Calculated properties

Calculations on [Sc(H3SiO4)(OH)(H2O)4]⁺ dissolved in water (octahedral, singlet, ligand bound by 1 O, protonated at O ×3; ligand, in any protonation state: silicate) with ωB97M-V/SMD//B3LYP-D4 with no outer waters (remark: a structure keeps a stray imaginary mode) yield a highest occupied molecular orbital (HOMO) energy of -10.903 eV, a lowest unoccupied MO energy (orbital may be spatially diffuse) of 0.363 eV, a ΔE_solv (continuum model) of -437.2 kJ/mol and a dipole moment relative to the centre of mass of 20.13 D.